orthorhombic TlCuThSe3 (Cmcm) | r²SCAN+rVV10 | lowest optical vibration at Γ 26 cm⁻¹ | highest vibration at Γ, with the longitudinal shift 223 cm⁻¹
TiNi3H4 (Pm-3m) | r²SCAN | lowest optical vibration at Γ -324 cm⁻¹ | highest vibration at Γ, without the longitudinal shift 1571 cm⁻¹
β-GaS (P63/mmc) | r²SCAN+rVV10 | lowest optical vibration at Γ 23 cm⁻¹ | highest vibration at Γ, with the longitudinal shift 366 cm⁻¹ | least principal static permittivity 5.31
monoclinic BaGeP2Se6 (P21) | r²SCAN+rVV10 | lowest optical vibration at Γ 39 cm⁻¹ | highest vibration at Γ, with the longitudinal shift 487 cm⁻¹ | mean frequency of the polar vibrations 73 cm⁻¹
beta-arsenic(III) telluride | r²SCAN+rVV10 | lowest optical vibration at Γ 15 cm⁻¹ | highest vibration at Γ, with the longitudinal shift 206 cm⁻¹ | mean frequency of the polar vibrations 15 cm⁻¹
trigonal LiScTe2 (P-3m1) | r²SCAN+rVV10 | lowest optical vibration at Γ 98 cm⁻¹ | highest vibration at Γ, with the longitudinal shift 338 cm⁻¹
orthorhombic TlCuThTe3 (Cmcm) | r²SCAN+rVV10 | lowest optical vibration at Γ 19 cm⁻¹ | top vibration frequency 177 cm⁻¹
orthorhombic lead sulphide (PbS) (Pnma) | r²SCAN+rVV10 | lowest optical vibration at Γ 14 cm⁻¹ | highest vibration at Γ, with the longitudinal shift 262 cm⁻¹